A N-vacancy complex (N_Si–v_Si) in Si (charge 0, spin 1/2, about Cs symmetry, nucleus: Si with 4 Si at 2.34 to 2.38 Å, 5.9 Å from the atom with the most spin, mean of 2 alike) was studied in DD-PBE0 on HSE06 geometries (remark: the isotropic part lacks core polarization), where its ²⁹Si Fermi contact term equals -18.3 MHz and its anisotropic ²⁹Si hyperfine constant b (A∥ = a + 2b) equals -3.66 MHz.